Simulation summary

P diffusion toward the bulk at the Ru(10$\bar{1}$1) surface, 1.5 P·nm⁻², most stable surface site → most stable 2.15–4.3 Å subsurface site
functional: RPBE on rescaled rev-vdW-DF2 geometries
remark: not checked against measurements; the saddle leads to a state with a displaced host atom
overall classical barrier height (ZPE excluded): 5.50 eV